Computed values

clean (111) surface of platinum, reaction Ru(tmm)(CO)3 → Ru(tmm)(CO)2* + CO* (Ru(tmm)(CO)3 = tricarbonyl(trimethylenemethane)ruthenium) at a full inhibitor layer of bis(dimethylamino)dimethylsilane (bound by SiMe2(NMe2)2 → SiC6H17N2* + ½ H2; 1.2 per nm²), less one molecule per cell,, 10 Pa gas pressure, 1.67 nm² cell by transition-state theory on r2SCAN+rVV10 (remark: not checked against measurements; with estimated vibrations) -> Arrhenius activation energy of the reaction from the adsorbed state (250 °C) 0.31 eV, log10 of the prefactor of the reaction from the adsorbed state in s⁻¹ (250 °C) 13.1, log10 of the rate constant of the reaction from the adsorbed state in s⁻¹ (250 °C) 10.1, log10 of the reverse rate constant in s⁻¹ (250 °C) 7.9, log10 of the forward rate per site in s⁻¹, ignoring the reverse reaction (250 °C) 4.2
amorphous Al$_{2}$O$_{3}$ surface bearing 7.2 OH groups per nm², reaction Mo(CO)6 → Mo(CO)5* + CO at a full inhibitor layer of trichloro(propyl)silane (bound by Si(nPr)Cl3 + H* → SiC3H7Cl2* + HCl; 2.7 per nm²), less one molecule per cell,, 10 Pa gas pressure, 1.11 nm² cell by transition-state theory on r2SCAN+rVV10 (remark: not checked against measurements; an unconfirmed saddle; one patch of a glass that a learned potential made; the slab has a lower form; with estimated vibrations) -> Arrhenius activation energy of the reaction from the adsorbed state (250 °C) 1.48 eV, log10 of the prefactor of the reaction from the adsorbed state in s⁻¹ (250 °C) 11.7, log10 of the rate constant of the reaction from the adsorbed state in s⁻¹ (250 °C) -2.5, log10 of the reverse rate constant in s⁻¹ (250 °C) 7.1, log10 of the reaction probability per collision (250 °C) -12.1
clean (110) surface of molybdenum, reaction [O]* + MoCl5 → Cl* + [O]MoCl4 at a full inhibitor layer of CF3COOH (bound by CF3COOH → C2OF3* + O* + ½ H2; 3.9 per nm²), 10 Pa gas pressure, 1.54 nm² cell by transition-state theory on r2SCAN+rVV10 (remark: not checked against measurements; with estimated vibrations) -> Arrhenius activation energy of the reaction from the adsorbed state (400 °C) 0.74 eV, log10 of the prefactor of the reaction from the adsorbed state in s⁻¹ (400 °C) 12.0, log10 of the rate constant of the reaction from the adsorbed state in s⁻¹ (400 °C) 6.4, log10 of the reverse rate constant in s⁻¹ (400 °C) 12.4, log10 of the reaction probability per collision (400 °C) -6.1
a-Si$_{3}$N$_{4}$ surface bearing 4.3 NH$_{2}$ groups and 4.3 NH groups per nm², reaction [C5H9O2]* + Ru(tmm)(CO)3 → [C5H9O2]Ru(tmm)(CO)2* + CO (Ru(tmm)(CO)3 = tricarbonyl(trimethylenemethane)ruthenium) at a full inhibitor layer of pivalic acid (bound by tBuCOOH + NH2* → C5H9O2* + NH3; 3.4 per nm²), less one molecule per cell,, 10 Pa gas pressure, 1.16 nm² cell by transition-state theory on ωB97M-V//r2SCAN+rVV10 (remark: not checked against measurements; its edge-sharing tetrahedra may be unusually reactive; one patch of a glass that a learned potential made; the slab has a lower form; with estimated vibrations) -> Arrhenius activation energy of the reaction from the adsorbed state (250 °C) 1.70 eV, log10 of the rate constant of the reaction from the adsorbed state in s⁻¹ (250 °C) -2.9, log10 of the reverse rate constant in s⁻¹ (250 °C) 9.6, log10 of the reaction probability per collision (250 °C) -13.6
amorphous HfO$_{2}$ surface bearing 6.7 OH groups per nm², reaction O-H* + MoO2Cl2 → O-MoO2Cl* + HCl at a full inhibitor layer of aniline (bound by aniline + OH* → C6H6N* + H2O; 4.2 per nm²), less one molecule per cell,, 10 Pa gas pressure, 1.19 nm² cell by transition-state theory on r2SCAN+rVV10 (remark: not checked against measurements; a higher saddle may lie on the way; one patch of a glass that a learned potential made; with estimated vibrations) -> Arrhenius activation energy of the reaction from the adsorbed state (400 °C) 1.27 eV, log10 of the prefactor of the reaction from the adsorbed state in s⁻¹ (400 °C) 13.2, log10 of the rate constant of the reaction from the adsorbed state in s⁻¹ (400 °C) 3.7, log10 of the reaction probability per collision (400 °C) -5.0
amorphous SiO$_{2}$ surface bearing 4.1 OH groups per nm², reaction O-[C5H13O2Si]* + MoF6 → O-MoF5* + [C5H13O2Si]F at a full inhibitor layer of trimethoxy(propyl)silane (bound by Si(nPr)(OMe)3 + H* → SiC5H13O2* + CH4O; 2.8 per nm²), 10 Pa gas pressure, 1.45 nm² cell by transition-state theory on HSE06-D3(BJ)//r2SCAN+rVV10 (remark: not checked against measurements; an unconfirmed saddle; one patch of a glass that a learned potential made; the slab has a lower form; with estimated vibrations) -> Arrhenius activation energy of the reaction from the adsorbed state (400 °C) 1.68 eV, log10 of the rate constant of the reaction from the adsorbed state in s⁻¹ (400 °C) -0.2, log10 of the reverse rate constant in s⁻¹ (400 °C) 2.4, log10 of the reaction probability per collision (400 °C) -14.6
Cu$_{2}$O(100) with 5.6 bridging OH/nm² (model of native copper oxide), reaction [C2H5O]* + MoCl5 → Cl* + [C2H5O]MoCl4 at a full inhibitor layer of ethanol (bound by EtOH + OH* → C2H5O* + H2O; 5.6 per nm²), 10 Pa gas pressure, 1.43 nm² cell by transition-state theory on optB88-vdW//r2SCAN+rVV10 (remark: not checked against measurements; from a constrained structure, not a true saddle; the adsorbed precursor is ionized, so this holds only at about one per cell; with estimated vibrations) -> Arrhenius activation energy of the reaction from the adsorbed state (400 °C) 1.05 eV, log10 of the rate constant of the reaction from the adsorbed state in s⁻¹ (400 °C) 5.3
clean (111) surface of copper, reaction Ru(tmm)(CO)3 → Ru(tmm)(CO)2* + CO* (Ru(tmm)(CO)3 = tricarbonyl(trimethylenemethane)ruthenium) at a full inhibitor layer of 1-hexyne (bound by BuCCH → C6H9* + ½ H2; 6.1 per nm²), 10 Pa gas pressure, 1.48 nm² cell by transition-state theory on optB88-vdW//r2SCAN+rVV10 (remark: not checked against measurements; a surface atom is drawn up, over an unknown barrier; from a constrained structure, not a true saddle; its electronic state is in doubt; with estimated vibrations) -> Arrhenius activation energy of the reaction from the adsorbed state (250 °C) 3.19 eV, log10 of the rate constant of the reaction from the adsorbed state in s⁻¹ (250 °C) -17.7, log10 of the reaction probability per collision (250 °C) -32.7
bare TiN(100) surface, reaction RuO4 → RuO3* + O* at a full inhibitor layer of 1,2,4-triazole (bound by triazole → C2H2N3* + ½ H2; 5.6 per nm²), less one molecule per cell,, 10 Pa gas pressure, 1.78 nm² cell by transition-state theory on r2SCAN+rVV10 (remark: not checked against measurements; from a constrained structure, not a true saddle; with estimated vibrations) -> Arrhenius activation energy of the reaction from the adsorbed state (250 °C) 0.59 eV, log10 of the prefactor of the reaction from the adsorbed state in s⁻¹ (250 °C) 13.2, log10 of the rate constant of the reaction from the adsorbed state in s⁻¹ (250 °C) 7.5, log10 of the reverse rate constant in s⁻¹ (250 °C) 11.5, log10 of the forward rate per site in s⁻¹, ignoring the reverse reaction (250 °C) 4.3
Si(110):H with one Si–H bond per top-layer atom, reaction PH3 → PH2* + H* (opening one of the surface's Si-Si bonds), 10 Pa gas pressure, 1.25 nm² cell by transition-state theory on HSE06-D3(BJ)//r2SCAN+rVV10 (remark: r2SCAN+rVV10 missed its lab check on sticking probabilities) -> Arrhenius activation energy of the reaction from the adsorbed state (250 °C) 1.76 eV, log10 of the rate constant of the reaction from the adsorbed state in s⁻¹ (250 °C) -6.0, log10 of the reverse rate constant in s⁻¹ (250 °C) -0.3, log10 of the forward rate per site in s⁻¹, ignoring the reverse reaction (250 °C) -13.9
clean (110) surface of tungsten, reaction HfCl4 → HfCl3* + Cl* at a full inhibitor layer of 1-hexyne (bound by BuCCH → C6H9* + ½ H2; 5.4 per nm²), less one molecule per cell,, 10 Pa gas pressure, 1.48 nm² cell by transition-state theory on r2SCAN+rVV10 (remark: not checked against measurements; from a constrained structure, not a true saddle; the top may be a constrained point on the way into the layer; with estimated vibrations) -> Arrhenius activation energy of the reaction from the adsorbed state (250 °C) 1.23 eV, log10 of the prefactor of the reaction from the adsorbed state in s⁻¹ (250 °C) 12.1, log10 of the rate constant of the reaction from the adsorbed state in s⁻¹ (250 °C) 0.3, log10 of the forward rate per site in s⁻¹, ignoring the reverse reaction (250 °C) -9.2
clean (0001) surface of ruthenium, reaction HfCp(NMe2)3 → C11H22HfN3* + H* (by C-H scission; HfCp(NMe2)3 = (cyclopentadienyl)tris(dimethylamido)hafnium) at a full inhibitor layer of butylamine (bound by BuNH2 → C4H10N* + ½ H2; 2.5 per nm²), 10 Pa gas pressure, 1.57 nm² cell by transition-state theory on r2SCAN+rVV10 (remark: not checked against measurements; the inhibitors move aside, over an unknown barrier; with estimated vibrations) -> Arrhenius activation energy of the reaction from the adsorbed state (250 °C) 1.04 eV, log10 of the prefactor of the reaction from the adsorbed state in s⁻¹ (250 °C) 8.4, log10 of the rate constant of the reaction from the adsorbed state in s⁻¹ (250 °C) -1.7, log10 of the reverse rate constant in s⁻¹ (250 °C) -1.1, log10 of the reaction probability per collision (250 °C) -13.4
amorphous WO$_{3}$ with 4.1 OH/nm² (model of the native oxide on W), reaction O-H* + Ru(tmm)(CO)3 → O-Ru(CO)3(tmm·H)* (Ru(tmm)(CO)3 = tricarbonyl(trimethylenemethane)ruthenium) at a full inhibitor layer of butylphosphonic acid (bound by BuPO3H2 + OH* → PC4H10O3* + H2O; 1.4 per nm²), 10 Pa gas pressure, 1.46 nm² cell by transition-state theory on rev-vdW-DF2//r2SCAN+rVV10 (remark: not checked against measurements; one patch of a glass that a learned potential made; with estimated vibrations) -> Arrhenius activation energy of the reaction from the adsorbed state (250 °C) 0.70 eV, log10 of the rate constant of the reaction from the adsorbed state in s⁻¹ (250 °C) 5.8, log10 of the reverse rate constant in s⁻¹ (250 °C) 5.6, log10 of the forward rate per site in s⁻¹, ignoring the reverse reaction (250 °C) -2.6
wurtzite-structure (B4) CoO(0001) with 5.7 bridging OH per nm², standing in for the native oxide of cobalt, reaction Ru(EtCp)2 → C14H17Ru* + H* (by C-H scission, and then H2O leaves to the gas; Ru(EtCp)2 = bis(ethylcyclopentadienyl)ruthenium) at a full inhibitor layer of acetylacetone (enol) (bound by Hacac + OH* → C5H7O2* + H2O; 2.8 per nm²), less one molecule per cell,, 10 Pa gas pressure, 1.40 nm² cell by transition-state theory on HSE06-D3(BJ)//r2SCAN+rVV10 (remark: not checked against measurements; an unconfirmed saddle; with estimated vibrations) -> Arrhenius activation energy of the reaction from the adsorbed state (250 °C) 1.20 eV, log10 of the rate constant of the reaction from the adsorbed state in s⁻¹ (250 °C) 1.3, log10 of the reverse rate constant in s⁻¹ (250 °C) 12.3, log10 of the reaction probability per collision (250 °C) -12.1
clean (0001) surface of cobalt, reaction Ru(tmm)(CO)3 → C7H5O3Ru* + H* (by C-H scission; Ru(tmm)(CO)3 = tricarbonyl(trimethylenemethane)ruthenium) at a full inhibitor layer of bis(dimethylamino)dimethylsilane (bound by SiMe2(NMe2)2 → SiC6H17N2* + ½ H2; 0.7 per nm²), 10 Pa gas pressure, 1.47 nm² cell by transition-state theory on rev-vdW-DF2//r2SCAN+rVV10 (remark: not checked against measurements; with estimated vibrations) -> Arrhenius activation energy of the reaction from the adsorbed state (250 °C) 0.42 eV, log10 of the rate constant of the reaction from the adsorbed state in s⁻¹ (250 °C) 8.8, log10 of the reverse rate constant in s⁻¹ (250 °C) 10.1, log10 of the reaction probability per collision (250 °C) 0.0
amorphous Si$_{2}$N$_{2}$O (1.7 NH$_{2}$/nm², 3.4 OH/nm², 3.4 NH/nm²), reaction N-H* + Ge2H6 → N-GeH3* + GeH4, 10 Pa gas pressure, 1.18 nm² cell by transition-state theory on optB88-vdW//r2SCAN+rVV10 (remark: r2SCAN+rVV10 missed its lab check on sticking probabilities; a higher saddle may lie on the way; an approximate top, which may be no true saddle; its edge-sharing tetrahedra may be unusually reactive; one patch of a glass that a learned potential made; the slab has a lower form; with estimated vibrations) -> Arrhenius activation energy of the reaction from the adsorbed state (250 °C) 1.61 eV, log10 of the rate constant of the reaction from the adsorbed state in s⁻¹ (250 °C) -3.7, log10 of the reverse rate constant in s⁻¹ (250 °C) 0.4, log10 of the reaction probability per collision (250 °C) -15.2
Si0.5Ge0.5(100), with OH on each dimer's Si and H on its Ge, on alternate sides of the row, reaction OH* + aniline → NHPh* + H2O, 10 Pa gas pressure, 1.22 nm² cell by transition-state theory on rev-vdW-DF2//r2SCAN+rVV10 (remark: this method missed its lab check on sticking probabilities; one random arrangement of the alloy; with estimated vibrations) -> Arrhenius activation energy of the reaction from the adsorbed state (250 °C) 1.43 eV, log10 of the rate constant of the reaction from the adsorbed state in s⁻¹ (250 °C) -1.8, log10 of the reverse rate constant in s⁻¹ (250 °C) 1.2, log10 of the reaction probability per collision (250 °C) -13.5